Computed values

crystal & space group & case & theory & remark & result \\
\hline
adsorbate-free NiO(100) & - & reaction Ni(hfac)* + Hhfac(g) → Ni(hfac)2* + H* (on O) at a top Ni atom (originally bonded to 5 O), 1.38 nm² supercell & HSE06-D3(BJ)//r²SCAN+rVV10 & not checked against measurements; crowded by its periodic images & reaction energy of the ligand's uptake -1.09 eV \\
gas-phase dissociation FeCp(NH2) → Fe(NH2) + Cp & - & - & B2GP-PLYP-D3(BJ)//ωB97X-D3(BJ) & not checked against measurements; a ground state's spin is unsure & bond dissociation energy at 0 K 3.71 eV \\
ethylcyclopentadienyl (EtCp) adlayer on Ru(10-15) & - & supercell area of 1.35 nm² & optB88-vdW//rev-vdW-DF2 & not checked against measurements & mean formation energy per adsorbate (0.7 per nm², against CH4(g) and H2(g)) 4.33 eV; mean formation energy per adsorbate (1.5 per nm², against CH4(g) and H2(g)) 4.43 eV; mean formation energy per adsorbate (2.2 per nm², against CH4(g) and H2(g)) 4.50 eV; mean formation energy per adsorbate (3.0 per nm², against CH4(g) and H2(g)) 4.69 eV \\
cubic yttria & - & W$_\text{i}$ & HSE & - & distance from the W atom to its nearest neighbour, O (charge 0) 2.28 Å \\
reaction ScCp2* + AlH3Cl* → ScHCp2* + AlH2Cl* on Al/Sc-terminated Al3Sc(111) & - & - & rev-vdW-DF2 & this method puts whole depositions too far uphill & reaction energy (each species adsorbed separately) -0.42 eV \\
gaseous Sn(OH)3 & - & name: trihydroxotin & r²SCAN-D4//ωB97X-D3(BJ) & not checked against measurements & vertical ionization energy 8.95 eV; adiabatic ionization energy 8.15 eV; vertical electron affinity 2.04 eV; adiabatic electron affinity 2.84 eV; anion vertical detachment energy 3.30 eV \\
monoclinic HfO2 & P21/c & S on O's site, charge +1, spin 1/2, on the O site with 3 Hf at a mean 2.08 Å, about C1 symmetry, nucleus: O with 3 Hf at 2.06 to 2.23 Å and 1 S at 2.35 Å, 2.35 Å from the atom with the most spin & HSE & this charge is never the stable one & principal ¹⁷O hyperfine value (smallest in size) -6.98 MHz; principal ¹⁷O hyperfine value (middle in size) -7.76 MHz; principal ¹⁷O hyperfine value (largest in size) -143 MHz; core-polarization part of the isotropic ¹⁷O hyperfine coupling 38.9 MHz \\
native cobalt oxide, modelled as wurtzite CoO(0001) with 5.7 bridging OH/nm² & - & reaction [C2H3O2]* + HfCl4 → Cl* + [C2H3O2]HfCl3* at a full inhibitor layer of acetic acid (bound by AcOH + OH* → C2H3O2* + H2O; 5.7 per nm²), surface cell area 1.40 nm² & HSE06-D3(BJ)//r²SCAN+rVV10 & not checked against measurements; in the adsorbed product the ligand only bridges to the surface & reaction energy (from the separated reactants to the adsorbed products) -1.55 eV \\
alpha-aluminum oxide & R-3c, #167 & C$_\text{Al}$, in the q = -1 charge state & r²SCAN & such values missed their lab check & initial-state O 1s binding-energy shift from the perfect crystal (mean over 3 atoms 1.4 Å from the defect's centre) 0.91 eV; initial-state O 1s binding-energy shift from the perfect crystal (mean over 3 atoms 2.7 Å from the defect's centre) -1.64 eV; initial-state O 1s binding-energy shift from the perfect crystal (mean over 3 atoms 3.0 Å from the defect's centre) -0.36 eV \\
dissociation of adsorbed CH$_3$CNHCH$_2$ into adsorbed CH$_3$CNHCH and H on Ir(111) & - & - & harmonic transition-state theory on RPBE//rev-vdW-DF2 & - & log10 of the forward rate constant in s⁻¹ (200 °C) 7.5; log10 of the forward rate constant in s⁻¹ (300 °C) 8.4; log10 of the forward rate constant in s⁻¹ (400 °C) 9.0; log10 of the backward rate constant in s⁻¹ (300 °C, per site at unit coverages) 6.6 \\
gas-phase reaction HfI4 + HF → HfFI3 + HI & - & - & ωB97M-V//PBE0-D3(BJ) & not checked against measurements; the barrier from the reactants' complex may be much higher & activation enthalpy at 298 K (one step, from separated reactants) 5.7 kJ/mol; Gibbs energy of activation at 298 K and 1 bar (one step, from separated reactants) 43 kJ/mol; Gibbs energy of activation at 500 K and 1 bar (one step, from separated reactants) 69 kJ/mol; Gibbs energy of activation at 700 K and 1 bar (one step, from separated reactants) 95 kJ/mol \\
aqueous cleavage of the Si-O bond of Si(CH3)3-OSi(OH)3 (a cluster model of a silylated oxide or low-k film) by water (helped by H2SO4) & - & with 3 extra waters treated explicitly, 1 mol L⁻¹ preassembled etchant, direct pathway involving no adduct & LC-ωPBE-D3(BJ)/SMD//B3LYP-D4 & this method missed its lab check & Gibbs energy barrier at 25 °C (largest rise from the reactants or any minimum reached first) 88.2 kJ/mol; log10 of the Eyring rate per bond in s⁻¹ (25 °C, 1 mol/L of preassociated etchant) -2.7 \\
adsorbed O atom on the Si-terminated tetragonal MoSi$_2$(112) surface precovered with 16.9 Si atoms/nm² & - & supercell area of 1.24 nm² & rev-vdW-DF2 & this method missed its lab check on clean surfaces; the surface itself rearranges; the layer rearranges into a lower form than its reference & formation energy (against H2O(g) and H2(g)) -1.70 eV; change in adsorption energy from the clean surface (positive if weaker) -0.81 eV \\
surface step (CH₃)₂NNH₂* + O* → CH₃N(CH₂)NH₂* + OH* on the (110) face of tungsten & - & - & RPBE//rev-vdW-DF2 & not checked against measurements & reaction energy (each species adsorbed separately) 0.60 eV \\
initially unpassivated RuAl(110) with iodine adsorbed to an areal density of 8.0 atoms/nm² & - & 1.00 nm² supercell & r²SCAN+rVV10 & r2SCAN+rVV10's magnetism here may be an artefact & mean Bader charge before the modification (surface Al bonded to 1 I of the added atoms) 1.72 e; mean Bader charge after the modification (surface Al bonded to 1 I of the added atoms) 2.04 e; mean length of the intact back bonds to Ru before the modification (surface Al bonded to 1 I of the added atoms) 2.574 Å; mean length of the intact back bonds to Ru after the modification (surface Al bonded to 1 I of the added atoms) 2.553 Å \\
CHC adsorbed on the (131) surface of C54-phase TiSi$_2$ with mixed Si/Ti termination (lattice parameters a < b < c) & - & - & rev-vdW-DF2 & - & shortest bond from adsorbate C to surface Ti 1.98 Å; shortest bond from adsorbate C to surface Si 1.88 Å; C-C bond length within the adsorbate 1.44 Å; C-H bond length within the adsorbate 1.11 Å \\